Simulation summary

| Crystal | Case | Theory | Shortest S-H···O hydrogen bond length, from adsorbate H to acceptor O [Å] |
|---|---|---|---|
| EtSH adsorbed on Ge(100)-(2×1), with one OH and one H on each dimer, and every OH on the same side of the row | coverage 0.78 per nm², intact | r2SCAN+rVV10 | 2.04 |